First-principles data

ScB2C [Pmma, orthorhombic] by PET-OMat-S (machine-learned potential) → isotropic shear modulus μ (Hill approximation) 120.6 GPa, Young's modulus (Voigt–Reuss–Hill average) 292.9 GPa, Voigt-Reuss-Hill Poisson ratio ν_VRH 0.215, longitudinal wave velocity of the polycrystalline aggregate 9.960 km s⁻¹, transverse acoustic velocity v_T in polycrystalline form 6.004 km s⁻¹, Debye temperature from elastic wave velocities 925.1 K
CuAg4 [Immm, orthorhombic] by SevenNet-l3i5 (machine-learned potential) → isotropic shear modulus μ (Hill approximation) 20.98 GPa, Young's modulus (Voigt–Reuss–Hill average) 58.75 GPa, Voigt-Reuss-Hill Poisson ratio ν_VRH 0.400, longitudinal wave velocity of the polycrystalline aggregate 3.603 km s⁻¹, transverse acoustic velocity v_T in polycrystalline form 1.469 km s⁻¹, Debye temperature from elastic wave velocities 192.9 K